First-principles data

At the r2SCAN+U shifted to the HSE06 gap level, MgVBO4 (space group Cmcm) shows a direct-transition absorption onset at α = 1 × 10⁴ cm⁻¹ of 3.45 eV, a computed excess of the optical onset over the energy gap of 0.12 eV, a direct-transition absorption onset at α = 10 × 10⁴ cm⁻¹ of 4.78 eV, an α_direct at λ = 589 nm of 0.00 per μm and a maximum theoretical PV efficiency for a 0.5-micrometer-thick absorber (direct absorption only) of 1.3 %.

At the r2SCAN+rVV10 shifted to the HSE06 gap level, Tl2CaGeBr6 (space group R3) shows a direct-transition absorption onset at α = 1 × 10⁴ cm⁻¹ of 4.07 eV, a computed excess of the optical onset over the energy gap of 0.14 eV, a direct-transition absorption onset at α = 10 × 10⁴ cm⁻¹ of 4.21 eV, an α_direct at λ = 589 nm of 0.00 per μm and a maximum theoretical PV efficiency for a 0.5-micrometer-thick absorber (direct absorption only) of 0.0 %.

At the r2SCAN shifted to the HSE06 gap level, Ca2Ta2O7 (space group P21) shows a direct-transition absorption onset at α = 1 × 10⁴ cm⁻¹ of 5.31 eV, a computed excess of the optical onset over the energy gap of 0.38 eV, a direct-transition absorption onset at α = 10 × 10⁴ cm⁻¹ of 5.68 eV, an α_direct at λ = 589 nm of 0.00 per μm and a maximum theoretical PV efficiency for a 0.5-micrometer-thick absorber (direct absorption only) of 0.0 %.

At the r2SCAN+U+rVV10 shifted to the HSE06 gap level, CsYVCl6 (space group P312) shows a direct-transition absorption onset at α = 1 × 10⁴ cm⁻¹ of 4.35 eV, a computed excess of the optical onset over the energy gap of 0.20 eV, a direct-transition absorption onset at α = 10 × 10⁴ cm⁻¹ of 6.89 eV, an α_direct at λ = 589 nm of 0.00 per μm and a maximum theoretical PV efficiency for a 0.5-micrometer-thick absorber (direct absorption only) of 0.0 %.

According to r2SCAN+rVV10 shifted to the HSE06 gap, CsGdBeS3 (space group Cmcm) has a direct-transition absorption onset at α = 1 × 10⁴ cm⁻¹ of 3.63 eV, a computed excess of the optical onset over the energy gap of 0.12 eV, a direct-transition absorption onset at α = 10 × 10⁴ cm⁻¹ of 4.04 eV, an α_direct at λ = 589 nm of 0.00 per μm and a maximum theoretical PV efficiency for a 0.5-micrometer-thick absorber (direct absorption only) of 0.7 %.

At the r2SCAN shifted to the HSE06 gap level, CaIn2SnO6 (space group R3) shows a direct-transition absorption onset at α = 1 × 10⁴ cm⁻¹ of 3.74 eV, a computed excess of the optical onset over the energy gap of 0.38 eV, a direct-transition absorption onset at α = 10 × 10⁴ cm⁻¹ of 4.37 eV, an α_direct at λ = 589 nm of 0.00 per μm and a maximum theoretical PV efficiency for a 0.5-micrometer-thick absorber (direct absorption only) of 0.7 %.

According to r2SCAN shifted to the HSE06 gap, Tl3TeO3F3 (space group R3m) has a direct-transition absorption onset at α = 1 × 10⁴ cm⁻¹ of 4.09 eV, a computed excess of the optical onset over the energy gap of 0.11 eV, a direct-transition absorption onset at α = 10 × 10⁴ cm⁻¹ of 4.22 eV, an α_direct at λ = 589 nm of 0.00 per μm and a maximum theoretical PV efficiency for a 0.5-micrometer-thick absorber (direct absorption only) of 0.0 %.

At the r2SCAN+rVV10 shifted to the HSE06 gap level, Rb2CdCl4 (space group I4/mmm) shows a direct-transition absorption onset at α = 1 × 10⁴ cm⁻¹ of 5.12 eV, a computed excess of the optical onset over the energy gap of 0.54 eV, a direct-transition absorption onset at α = 10 × 10⁴ cm⁻¹ of 5.68 eV, an α_direct at λ = 589 nm of 0.00 per μm and a maximum theoretical PV efficiency for a 0.5-micrometer-thick absorber (direct absorption only) of 0.0 %.